Calculated properties

r2SCAN+rVV10 shifted to the HSE06 gap predicts that C₁₃H₁₃ClN₂OS (P1̄) has a refractive index at long wavelengths of 1.81, an electronic permittivity of 3.27, a refractive index at 589 nm of 1.88, a birefringence at long wavelengths of 0.292, a birefringence at 589 nm of 0.384 and a Abbe number of 13.
r2SCAN gives LiZnPO₄·H₂O (Pca2₁) an energy above hull of 5 meV/atom, a cohesive energy of 4.47 eV/atom and a density of 2.99 g/cm³. As measured, LiZnPO4(H2O) (zeolite ABW type, Pna21) has a density of 2.86 g/cm³ (powder, 298 K, calculated from X-ray cell, X-ray Rietveld refinement).
r2SCAN shifted to the HSE06 gap predicts that InCsSiO₄ (Imm2) has a refractive index at long wavelengths of 1.64, an electronic permittivity of 2.69, a refractive index at 589 nm of 1.66, a birefringence at long wavelengths of 0.025, a birefringence at 589 nm of 0.027 and a Abbe number of 43.
r2SCAN predicts that SnSr₂Ge₂ (P4/mbm) has a reflectance (450 nm) of 51 %, a reflectance (550 nm) of 53 %, a reflectance (633 nm) of 51 % and a reflectance (650 nm) of 51 %.
r2SCAN predicts that MgZr2Rh3 (Cmmm) has an elastic constant (C44) of 60.2 GPa, an elastic constant (C55) of 63.0 GPa and an elastic constant (C66) of 57.7 GPa.
HSE06 predicts that Ag₃At₂Cl (Imm2) has a theoretical least direct gap of 1.76 eV, a theoretical band gap with spin-orbit coupling of 0.71 eV and a theoretical least direct gap with spin-orbit coupling of 1.13 eV.
r2SCAN gives NiSc₃Si₃ (Pnma) a nearest neighbours (Ni–Si) of 2.31 Å, a nearest neighbours (Si–Si) of 2.43 Å and a nearest neighbours (Sc–Si) of 2.68 Å.
r2SCAN predicts that TaSbO₅ (C2/c) has an electrons per atom (filled shells, Ta 5d) of 2.3, a band centre from the valence band top (filled shells, Ta 5d) of -4.05 eV, an electrons per atom (filled shells, Sb 5s) of 0.6, a band centre from the valence band top (filled shells, Sb 5s) of -8.80 eV, an electrons per atom (filled shells, Sb 5p) of 1.0 and a band centre from the valence band top (filled shells, Sb 5p) of -5.48 eV.
r2SCAN predicts that LaYMg (C2/m) has a site moments (Y) of 0.18 μB.
r2SCAN gives PtMg₇Ge₂ (P3m1) a bulk modulus of 61 GPa.
r2SCAN predicts that Zn₄YCa₂Si₄ (Immm) has an interband ε2 (3 eV) of 18 and an interband ε2 (5 eV) of 8.7.
r2SCAN gives AgEuFr₂F₆ (Fm3̄m) a sizes of spin moments (with spin-orbit coupling, Eu) of 5.91 μB.